Calculated properties

Q: What does HSE give for CuPt3 (Pmmm) (remark: doubtful: it includes the strain energy of another functional's geometry)?
A: The formation energy is -0.1 eV/atom.